La2ZnPtO6 [P21/c], (010) surface, 8.6 Å film
functional: HISS
computed energy gap: 2.5 eV

YSi$_2$, (10$\bar{1}$1)-oriented film, thickness of about 8 Å, with substitution of the outermost Si by Ga
functional: DFT-PBEsol
density of states N(E) averaged over approximately E$_F$ ± 0.2 eV: 0.438 states/eV per atom

Nb$_{14}$VPt [P4/mmm], neutral Vac$_{Nb}$ defect (site 3 of 5), 32-atom simulation cell
functional: r2SCAN+D3(BJ)
density of states N(E) averaged over approximately E$_F$ ± 0.4 eV: 0.945 states/eV per atom

Na$_3$H$_2$I [Immm]
functional: HISS
computed direct band gap: 5.448 eV
direction-averaged hole mass m$_h$ (harmonic mean): 1.288 mₑ

AgCuIn2Te4 [I-42m], (100) surface, 12.6 Å film
functional: hybrid DFT (HSE06)
γ$_{surf}$: 0.6 J m-2

Ca$_2$YZn$_3$(110) surface [P4/mmm], film 7.6 angstroms in thickness
functional: r2SCAN+SOC
WF: 3.3 eV

HfAuCu4 [F-43m], neutral Au vacancy, 24-atom cell, from the pure elements
functional: PET-OMat-S (machine-learned potential)
formation energy: 2.8 eV

Pt$_{12}$GaSn$_3$ [P4/mmm]
functional: DFT-PBEsol
density of states N(E) averaged over approximately E$_F$ ± 0.4 eV: 0.391 states/eV per atom

NaBaAgSnS$_4$ [I$\bar{4}$], neutral V$_{Sn}$ defect, 32-atom simulation cell
functional: DFT (r2SCAN)
M$_{tot}$ per cell: 4 μB
largest local spin magnetic moment μ$_{spin}$: 0.383 μB

Ta2Ru3Si2 [R3m], Ni substituting for Ru (site 1 of 3), 1 in 12
functional: vdW-DF2
remark: doubtful: the moment doesn't fit the electron count, so bands are partly filled on this k-mesh
computed largest gap near E$_F$: 0.205 eV
computed E$_{gap}$ (HOMO-LUMO): 0.000 eV

KAuS$_3$(001) surface [C2/c], film 3.4 angstroms in thickness
functional: DFT (r2SCAN)
γ$_{surf}$: 0.1 J m-2

Cs2HfBr4ClI [I4mm]
functional: DFT (LDA)
remark: doubtful: it includes the strain energy of another functional's geometry
mixing enthalpy with respect to I4mm Cs$_2$HfBr$_5$I and I4mm Cs$_2$HfCl$_5$I: 2.604 meV per atom